Computed values

1. Ti$_{5}$Sn$_{3}$ in P6$_{3}$/mcm: PBEsol electronic density of states near the Fermi level (within about 0.4 eV) 0.927 states/eV per atom
2. NbRu$_{4}$Al$_{3}$ in Cmmm: HSE06 electronic density of states near the Fermi level (within about 0.4 eV) 0.275 states/eV per atom
3. PuO in R$\bar{3}$m, +2.4% uniaxial strain along [1-100]: HSE06 (remark: doubtful: the cells may be in different spin or electronic states, so their differences needn't come from the stated change) electronic density of states near the Fermi level (within about 0.4 eV) 0.243 states/eV per atom, largest atomic spin magnetic moment 4.500 μB
4. Nb2Sn3S2Se8 in P3m1: rev-vdW-DF2 electronic density of states near the Fermi level (within about 0.4 eV) 0.341 states/eV per atom